At the HSE06 level, a complex of a Li interstitial defect and As replacing N in wurtzite GaN (P6₃mc) (most stable configuration of each charge state) (remark: the pair may not be bound; not checked against measurements) shows a relaxation volume (charge +2, Fermi level at the valence band top) of 22.4 Å³, a relaxation volume (charge +2, Fermi level at the conduction band bottom) of 34.6 Å³, a slope of the formation energy with tensile biaxial strain in the (001) plane (charge +2, Fermi level at the valence band top) of -445 meV/%, a slope of the formation energy with tensile strain under uniaxial stress along [100] (charge +2, Fermi level at the valence band top, minimum over orientations) of -175 meV/% and a slope of the formation energy with tensile strain under uniaxial stress along [100] (charge +2, Fermi level at the valence band top, maximum over orientations) of -140 meV/%.
At the r2SCAN level, WC (P6̄m2) (WC structure, uniaxial tensile stress along [21̄1̄0] superimposed on a constant 8 GPa hydrostatic pressure, stress and strain measured from the pressurized state) shows a stiffness of the softest long-wavelength acoustic wave (at 20% tensile strain) of 46.5 GPa.
According to r2SCAN, a Ga atom (bonded to 4 O; 3.12 Å from the defect) at interstitial H (charge -1; as H on metal; nearest metals Zn at 1.6 Å, In at 2.2 Å, Zn at 2.6 Å, Ga at 2.7 Å and Ga at 3.1 Å) in amorphous In-Ga-Zn oxide (In:Ga:Zn = 1:3:6) (remark: such values missed their lab check; a learned potential made the glass; usually not the lowest form at this charge; includes a lasting rearrangement of the glass) has a quadrupole coupling C_Q of ⁷¹Ga of -12.4 MHz and a field-gradient asymmetry η of 0.74.
According to ωB97M-V//ωB97X-D3(BJ), the gas-phase dissociation Ti(NMe2)3(SMe)⁻ → Ti(NMe2)2(SMe)⁻ + NMe2 (remark: not checked against measurements) has a dissociation energy at 0 K of 3.60 eV.